DFT results

Calculations on a neutral Pt-on-Ni antisite (PtNi) in monoclinic Zr<sub>2</sub>PtNiGe<sub>4</sub> (Pm) (supercell size: 32 atoms) with PBEsol yield a density of electronic states g(E) within roughly 0.4 eV on either side of the Fermi level of 0.457 states/eV per atom.
Calculations on Ti9In3O2 (P-3m1) with PBEsol yield a density of electronic states g(E) within roughly 0.4 eV on either side of the Fermi level of 1.071 states/eV per atom.
With r2SCAN, we obtain for Ir substituting for Co (IrCo) in hexagonal Zr<sub>5</sub>CoSb<sub>3</sub> (P6<sub>3</sub>/mcm) (substitution level 1/4) a density of electronic states g(E) within roughly 0.4 eV on either side of the Fermi level of 0.648 states/eV per atom.
Calculations on monoclinic Sn<sub>5</sub>Ge<sub>2</sub>Si<sub>5</sub> (Pm) with optB88-vdW yield a density of electronic states g(E) within roughly 0.4 eV on either side of the Fermi level of 0.102 states/eV per atom.
With PBEsol, we obtain for a neutral Pt monovacancy (VPt) in trigonal Hf<sub>3</sub>Pt<sub>2</sub>NiAl<sub>3</sub> (P31m) (supercell size: 27 atoms) a density of electronic states g(E) within roughly 0.4 eV on either side of the Fermi level of 0.413 states/eV per atom.
With r²SCAN+D4, we obtain for a neutral Ba monovacancy (VBa) (16-fold site) in hexagonal Ba<sub>5</sub>Al<sub>6</sub> (P-6m2) (supercell size: 33 atoms) a density of electronic states g(E) within roughly 0.4 eV on either side of the Fermi level of 0.690 states/eV per atom.
Calculations on a neutral Ga monovacancy (VGa) (4-fold site) in tetragonal ordered Sc<sub>2</sub>Ga<sub>2.5</sub>Al<sub>0.5</sub> (P4/m) (supercell size: 30 atoms) with r2SCAN yield a density of electronic states g(E) within roughly 0.4 eV on either side of the Fermi level of 0.465 states/eV per atom.
Calculations on Re substituting for Pt in L12 Pt3Ag (Pm-3m) (1 in 24) with PBEsol yield a density of electronic states g(E) within roughly 0.4 eV on either side of the Fermi level of 0.848 states/eV per atom.